Computed values

compound; system; theory; remark; result
formation of RhCl* and PF₃* from RhCl(PF₃)* on rhodium (111) precovered with CO at an areal density of 4.0 × 10¹⁴ cm⁻²; 1.01 nm² cell; RPBE//rev-vdW-DF2; this method puts whole depositions too far uphill; reaction energy (each species adsorbed separately) -0.09 eV
amorphous La2Si2O7; reaction La-O + H2O → La-OH + H-O of one molecule with one La-O bond, at one 2.75 Å bond picked for a low transition state, with the attacked La bonded to 8 O, and the leaving O to 1 Si and 2 La at angles of 92° and 98° to the bond; r2SCAN on r2SCAN+rVV10 geometries; "the same calculation in r2SCAN+rVV10 missed its lab check on reaction energies; a learned potential made the glass; other bonds change too; the search is unsure in glasses with a metal; the attacked bond doesn't fully break; the product is barely a minimum"; reaction energy (from the free gas and the empty glass, negative if favourable) -0.55 eV
dissociation of adsorbed C₂H₂ into 2 adsorbed CH on Pt(111); -; rev-vdW-DF2; not checked against measurements; reaction energy (each species adsorbed separately) -0.65 eV
cyclo[CH₂CH₂CH₂CHCH]* dissociation to cyclo[CH₂CH₂CHCHCH]* + H* over the Sc/Si-terminated (010) surface of ScSi (indexed with c < a < b); -; rev-vdW-DF2; "not checked against measurements; the program warned about an electronic state"; reaction energy (each species adsorbed separately) -0.22 eV